First-principles data

formula  symmetry  case  functional  remark  isotropic hyperfine constant a(²⁹Si) [MHz]  anisotropic ²⁹Si hyperfine constant b (A∥ = a + 2b) [MHz]
4H-silicon carbide  P63mc  defect pair of silicon-site vanadium and the hydrogen interstitial, 4H polytype, charge +1, spin 1/2, on the quasi-cubic site of Si, about C1 symmetry, nucleus: Si with 4 C at 1.85 to 1.95 Å and 1 V at 2.58 Å, 2.58 Å from the atom with the most spin  r2SCAN on HSE06 geometries  the isotropic part lacks core polarization  -13.4  -0.61